First-principles data

compound & system & theory & remark & result \\
\hline
clean (0001) surface of ruthenium & C atom (in C8H20N2Si; bonded to 3 H and C; C-C 1.52 Å; one of 3 alike) of reacted SiH2(NHtBu)2 (split into C8H21N2Si (on Ru) and H (on Ru)), adsorption density 0.63 nm⁻² & RPBE ΔSCF on r2SCAN+rVV10 geometries & its lab check passed, but had no case like this; other products may be lower & E$_B$(C 1s) (E$_F$ = 0, calibrated to one experimental line) 284.45 eV \\
α-cristobalite SiO$_2$(101) surface with 4.9 single silanol groups per nm² & Ga atom (in C2H6GaO; bonded to O and C, and to 2 O of the surface) of the adsorbed product of the step O-GaEt2* + H2O → O-GaEt(OH)* + C2H6 (earlier: GaEt3 binds at O-H and loses Et as C2H6), adsorption density 0.61 nm⁻² & PBEsol ΔSCF on r2SCAN+rVV10 geometries & not checked against measurements; the product may have lower forms & core-level Ga 2p3/2 binding-energy shift (relative to Ga bonded to 3 C in gaseous GaEt3) 0.68 eV \\
amorphous InGaZnO$_4$ cooled from the melt at 270 K/ps & Ga atom (bonded to 4 O; 3.13 Å from the defect) at an O vacancy holding one H (charge -1; as H on metal; the missing O was bonded to 1 In, 1 Ga and 2 Zn; nearest metals Ga at 1.9 Å, Zn at 2.1 Å, In at 2.3 Å, Ga at 2.4 Å and Zn at 2.5 Å) & r2SCAN & such values missed their lab check; a learned potential made the glass; metals trap two of the electrons, and in HSE06 such forms are almost never as stable as charge +1; the sign means little, as η is near 1 & ⁷¹Ga quadrupolar coupling constant C_Q -19.3 MHz; electric field gradient asymmetry parameter 0.95 \\
a free-standing (011) film of 8 cation layers cut from monoclinic (P21/c) HfO2 & 2×1 cell, bare & one-shot HSE06 on r2SCAN+rVV10 orbitals and geometries & this method missed its lab check; the k-mesh can miss a band edge & IP (bulk VBM, average of both sides) 7.10 eV \\
body-centered cubic elemental tantalum & vanadium on a lattice site & PBEsol & this method missed its lab check & Ω$_{rel}$ -4.2 Å^3; dE_f/dε for biaxial strain in the (110) plane, tension positive 52 meV/%; ∂E$_{form}$/∂ε for [100] uniaxial loading with free lateral relaxation, tensile strain positive 14 meV/% \\
Si(111), with one H on each top Si atom & etch step (*Si)GeH2F + HCl(g) → *SiH + GeH2ClF(g) (HCl breaking the last Ge-Si back bond), 1.15 nm² cell & HSE06-D3(BJ)//r2SCAN+rVV10 with a ωB97M-V cluster correction & not checked against measurements & E$_{ads}$ = E(surface + reactant) − E(surface) − E(reactant) -0.31 eV; reaction energy from separated reactants to separated products -0.23 eV; reaction energy ΔE$_r$ (free reactants to adsorbed products, desorption excluded) -0.45 eV; energy required to desorb the volatile reaction product 0.22 eV \\